## InGa5P3Sb3 (P3m1), at 2 GPa
r2SCAN results
lattice constant a: 4.082 Å
lattice constant c: 20.45 Å
density: 5.187 g/cm³
mean distance to the nearest neighbour: 2.468 Å
shortest distance from Sb to its first shell of neighbours: 2.556 Å
longest distance from Sb to its first shell of neighbours: 2.696 Å

## A15 Nb₃Ir, (001) biaxial strain, ε = +1%
r²SCAN+SOC results
density of states within about 0.2 eV of the Fermi level: 0.570 states/eV per atom
energy relative to the unstrained cell: 5.215 meV/atom
mean in-plane stress, positive in tension: 4.828 GPa